DFT results

NaAlO$_2$ (sodium aluminate) (space group P6$_3$/mmc) | PBEsol (remark: doubtful) | harmonic mean of the directional hole effective masses 1.030 m_0
ScBS3 (space group C2/m) | PBEsol | harmonic mean of the directional hole effective masses 0.710 m_0 | Voigt–Reuss–Hill shear modulus 47.64 GPa | Young's modulus (Voigt–Reuss–Hill average) 120.3 GPa | Poisson's ratio (Hill) 0.263 | longitudinal sound velocity v$_l$ (polycrystalline) 6.844 km s⁻¹
silver bismuth fluoride Ag$_5$BiF$_8$ (space group C2/m) | PBEsol (remark: doubtful) | harmonic mean of the directional hole effective masses 5.200 m_0
AuGaS2 (space group I-42d) | r2SCAN | harmonic mean of the directional hole effective masses 0.204 m_0
MgZn$_3$STe$_3$ (space group Pm) | r2SCAN | harmonic mean of the directional hole effective masses 0.291 m_0
Pt$_2$Si$_2$S$_3$O$_3$ (space group Cm) | rSCAN | harmonic mean of the directional hole effective masses 1.030 m_0
copper scandium telluride CuScTe$_2$ (space group I$\bar{4}$2d) | PBEsol | harmonic mean of the directional hole effective masses 1.604 m_0 | Voigt–Reuss–Hill shear modulus 6.44 GPa | Young's modulus (Voigt–Reuss–Hill average) 18.55 GPa | single-crystal elastic constant C11 63.02 GPa | single-crystal elastic constant C12 47.66 GPa
KLaGeF6 (space group P3) | EV93 | harmonic mean of the directional hole effective masses 2.935 m_0
ScBiSbInO$_6$ (space group R3) | PBEsol | harmonic mean of the directional hole effective masses 3.200 m_0 | Voigt–Reuss–Hill shear modulus 32.70 GPa | Young's modulus (Voigt–Reuss–Hill average) 83.37 GPa | single-crystal elastic constant C11 153.3 GPa | single-crystal elastic constant C12 78.90 GPa | single-crystal elastic constant C13 17.93 GPa
Ge$_7$S$_5$SeTe (space group R3m) | PBEsol (remark: doubtful: the gap is so narrow that the bands may be inverted) | harmonic mean of the directional hole effective masses 0.399 m_0
cadmium mercury zinc selenide CdHgZn$_2$Se$_4$ (space group R3m) | r2SCAN | harmonic mean of the directional hole effective masses 0.196 m_0
calcium cadmium aluminum selenide CaCd$_2$Al$_2$Se$_6$ (space group P1) | MS1 | harmonic mean of the directional hole effective masses 1.244 m_0
Rb$_2$PoBr$_6$ (space group I4/m) | LAK | harmonic mean of the directional hole effective masses 1.426 m_0
RbNaGe2H6 (space group Pm) | r2SCAN+D3(BJ) | harmonic mean of the directional hole effective masses 1.069 m_0
yttrium scandium indium nitride YScInN$_3$ (space group Imm2) | PBEsol (remark: doubtful) | harmonic mean of the directional hole effective masses 0.620 m_0
TiSiO$_4$ (titanium orthosilicate) (space group Pnc2) | r2SCAN | harmonic mean of the directional hole effective masses 1.454 m_0
Ca$_3$Se$_2$Te (space group P$\bar{3}$m1) | SOGGA | harmonic mean of the directional hole effective masses 0.373 m_0 | Voigt–Reuss–Hill shear modulus 31.30 GPa | Young's modulus (Voigt–Reuss–Hill average) 77.21 GPa | single-crystal elastic constant C11 87.34 GPa | single-crystal elastic constant C12 24.64 GPa
Hg4Zn4Se7S (space group P1) | HSE06 | harmonic mean of the directional hole effective masses 0.224 m_0 | ΔH$_{mix}$ relative to HgZnS$_2$ (Pna21) and HgZnSe$_2$ (Pna21) 1.640 meV atom⁻¹
Li$_2$H$_4$O$_2$BrI (space group Pmm2) | mTASK (remark: doubtful) | harmonic mean of the directional hole effective masses 0.935 m_0
Se$_4$I$_4$Br$_3$Cl (space group P1) | LDA | harmonic mean of the directional hole effective masses 0.841 m_0
Cs3AgO (space group P63/mmc) | r2SCAN+D4 (remark: doubtful) | harmonic mean of the directional hole effective masses 2.357 m_0
Ag2ZnSiSe2S2 (space group Pc) | LDA (remark: doubtful) | harmonic mean of the directional hole effective masses 0.923 m_0
gallium aluminum arsenide GaAl$_4$As$_5$ (space group I$\bar{4}$m2) | r2SCAN | harmonic mean of the directional hole effective masses 0.241 m_0 | Voigt–Reuss–Hill shear modulus 45.38 GPa | Young's modulus (Voigt–Reuss–Hill average) 113.5 GPa | Poisson's ratio (Hill) 0.250 | theoretical Vickers hardness (H$_v$, empirical model) 6.853 GPa
RhClIBr (space group C2) | optB88-vdW (remark: doubtful) | harmonic mean of the directional hole effective masses 2.972 m_0
rubidium sodium arsenide Rb$_3$Na$_3$As$_2$ (space group R$\bar{3}$m) | r2SCAN+SOC (remark: doubtful) | harmonic mean of the directional hole effective masses 2.222 m_0
ordered In0.5Al0.5GaO3 (space group #8) | r2SCAN+rVV10 | harmonic mean of the directional hole effective masses 2.798 m_0 | ΔH$_{mix}$ relative to InAl$_3$O$_6$ (Cm) and InGa$_3$O$_6$ (Cm) 4.470 meV atom⁻¹
Ac2Lu2Te3S3 (space group Cm) | r2SCAN | harmonic mean of the directional hole effective masses 0.517 m_0 | ΔH$_{mix}$ relative to AcLuS$_3$ (Cmcm) and AcLuTe$_3$ (Cmcm) 46.43 meV atom⁻¹
KRuF$_6$ (potassium hexafluororuthenate(V)) (space group R$\bar{3}$) | r2SCAN (remark: doubtful: it relaxed to a cell whose proportions differ from the given one's by over 8%) | harmonic mean of the directional hole effective masses 4.932 m_0
BaMgNF (space group P4/nmm) | WC (remark: doubtful) | harmonic mean of the directional hole effective masses 1.723 m_0
beryllium mercury zinc telluride Be$_3$HgZn$_2$Te$_6$ (space group P3m1) | r2SCAN | harmonic mean of the directional hole effective masses 0.398 m_0
CaB$_2$O$_4$ (calcium metaborate) (space group Cccm) | HSE06 (remark: doubtful) | harmonic mean of the directional hole effective masses 1.331 m_0
strontium silver sulfide SrAg$_2$S$_2$ (space group P$\bar{3}$m1) | SCAN | harmonic mean of the directional hole effective masses 0.439 m_0